First-principles data

| Formula | Symmetry | Theory | Remark | Result |
|---|---|---|---|---|
| orthorhombic Ge2Pb5C | Pmm2, #25 | DFT-LDA | without LO-TO splitting | highest optical phonon frequency at Γ 669 cm^-1 |
| tetragonal Na2LiSbS4 | P-42m, #111 | DSH+SOC | - | theoretical energy band gap 6.07 eV |